DFT results

LuVO<sub>3</sub> perovskite | r2SCAN+U | electron mass (along b): 2.6 m_e | electron mass (along a): 5.7 m_e | electron mass (along c): 6.6 m_e
chalcopyrite MgSnAs<sub>2</sub> | r2SCAN+rVV10 | electron mass (in the ab plane): 0.10 m_e | electron mass (along c): 0.10 m_e